Simulation summary

With r²SCAN+rVV10, we obtain for the reaction SiHCl3 → SiHCl2* + Cl* on clean p(2×2)-reconstructed Si(100) surface with asymmetric dimers (1.18 nm² cell) a length of the new Si-Si bond in the product of 2.33 Å and a length of the new Cl-Si bond in the product of 2.08 Å.